DFT results

| Compound | Space group | Case | Method | Remark | Result |
|---|---|---|---|---|---|
| intermetallic TaMoCo$_{10}$ | R$\bar{3}$ | - | SevenNet-l3i5 (machine-learned potential) | - | isotropic shear modulus μ (Hill approximation) 62.98 GPa; modulus of elasticity (Hill average) 171.6 GPa; C$_{11}$ 297.8 GPa; C$_{12}$ 195.2 GPa; C$_{13}$ 132.3 GPa; C$_{33}$ 348.5 GPa |
| BaFeIrO$_{6}$ (barium iron iridium oxide) | P312 | 1.5 GPa | DFT-PBEsol | - | isotropic shear modulus μ (Hill approximation) 39.37 GPa; modulus of elasticity (Hill average) 105.3 GPa; C$_{11}$ 221.1 GPa; C$_{12}$ 129.7 GPa; C$_{13}$ 65.16 GPa; C$_{33}$ 110.8 GPa |
| intermetallic Ag$_{12}$Bi$_{3}$Sn | P4/mmm | - | PET-OMat-S (machine-learned potential) | - | isotropic shear modulus μ (Hill approximation) 19.26 GPa; modulus of elasticity (Hill average) 52.83 GPa; C$_{11}$ 90.12 GPa; C$_{12}$ 57.59 GPa; C$_{13}$ 57.60 GPa; C$_{33}$ 90.77 GPa |
| MgMn$_{2}$Cl$_{6}$ (magnesium manganese chloride) | C2/m | - | r2SCAN+rVV10 | not the ground state | isotropic shear modulus μ (Hill approximation) 13.25 GPa; modulus of elasticity (Hill average) 33.65 GPa; maximum spin magnetic moment on a single atom 4.566 μ_B; Poisson's ratio (Hill) 0.270 |